Calculated properties

Crystal, Case, Method, Remark, Result
H2O adsorbed on Al-terminated RuAl(100), -, optB88-vdW//rev-vdW-DF2, the same calculation in rev-vdW-DF2 missed its lab check, Ead (negative = bound) -0.60 eV
cyclo[CH(SiH3)CHCHCHCH]* on Co/Si-terminated CoSi(100), -, rev-vdW-DF2, "this method missed its lab check; some starts fell apart, so it may be short-lived", "Ead (negative = bound) -2.11 eV; ΔEf (vs. SiH4(g), CH4(g), H2(g)) 3.88 eV"
Zr(NMe2)4 adsorbed on amorphous Al2O3 with 7.2 OH per nm², "molecular adsorption, coverage 0.45 nm⁻²", ωB97M-V//r²SCAN+rVV10, "not checked against measurements; one small patch, and a learned potential made the glass; the surface is metastable, as it has a lower form; at best metastable, as a reacted form is lower in r2SCAN+rVV10", "energy of adsorption, negative when adsorption is favorable -2.24 eV"
"CH4 on the chlorinated monoclinic HfO2 (-111) surface (Cl: 2.3 terminal, 6.9 bridging per nm²)", "molecular adsorption, coverage 0.76 nm⁻²", HSE06-D3//r²SCAN+rVV10, not checked against measurements, "energy of adsorption, negative when adsorption is favorable -0.19 eV"